With LDA + Kubo-Greenwood on PBEsol geometries, we obtain for randomly distributed substitutional Ru on Rh sites in RhAl (#221) (11.8 defects per 100 lattice sites, i.e. 24% of the Rh sublattice, static lattice, directionally averaged) (remark: not checked against measurements; over 15% unsure, as the sampled cells differ; the extrapolation to zero broadening is over 20% unsure) a residual (zero-temperature) resistivity of 8.9 micro-ohm cm and a residual resistivity per unit defect concentration of 0.75 μΩ cm per % of sites.
With scalar-relativistic Hartree-Fock, we obtain for the Be–V pair (neutral atoms, isolated) (b = 0 trajectory on the lowest electronic state found, as a function of relative translational energy) (remark: not checked against measurements) a minimum approach distance at an energy of 3000 eV of 0.166 angstrom.
With rev-vdW-DF2, we obtain for H2O(a) → OH(a) + H(a) on the Si-terminated (112) face of the tetragonal polymorph of WSi2 (remark: not checked against measurements) an energy of reaction with all species adsorbed separately of -1.52 eV.
Calculations on SiCl3F* → SiCl3* + F* on the Mo/Si-terminated (110) surface of tetragonal MoSi2 with r2SCAN+rVV10//rev-vdW-DF2 (remark: not checked against measurements) yield an energy of reaction with all species adsorbed separately of 0.46 eV.